tiemannite (HgSe); r²SCAN; longitudinal wave speed c_L in a polycrystal 2.954 km s⁻¹; transverse elastic wave velocity in the polycrystal 1.324 km s⁻¹; Debye temperature from elastic constants 143.6 K [measured: Debye temperature = 151 K]
MnIr2Co (P4/mmm); r²SCAN+rVV10 (remark: doubtful); longitudinal wave speed c_L in a polycrystal 5.094 km s⁻¹; transverse elastic wave velocity in the polycrystal 2.895 km s⁻¹; Debye temperature from elastic constants 406.0 K
WFePt2 (P4/mmm); r²SCAN; longitudinal wave speed c_L in a polycrystal 4.883 km s⁻¹; transverse elastic wave velocity in the polycrystal 2.698 km s⁻¹; Debye temperature from elastic constants 366.2 K
MgZrCo4 (F-43m); EAM (force field); longitudinal wave speed c_L in a polycrystal 5.862 km s⁻¹; transverse elastic wave velocity in the polycrystal 2.938 km s⁻¹; Debye temperature from elastic constants 406.3 K
CaUSi4 (Pmma), (2+2) SL; GGA-PBEsol (remark: not the ground state); longitudinal wave speed c_L in a polycrystal 5.358 km s⁻¹; transverse elastic wave velocity in the polycrystal 3.053 km s⁻¹; Debye temperature from elastic constants 383.8 K
C15 LaOs2 (Fd-3m); PET-MAD-S 1.6 (machine-learned potential); longitudinal wave speed c_L in a polycrystal 3.475 km s⁻¹; transverse elastic wave velocity in the polycrystal 1.332 km s⁻¹; Debye temperature from elastic constants 168.2 K
Zn2C (Fm-3m); GGA-PBEsol; longitudinal wave speed c_L in a polycrystal 6.076 km s⁻¹; transverse elastic wave velocity in the polycrystal 3.438 km s⁻¹; Debye temperature from elastic constants 507.2 K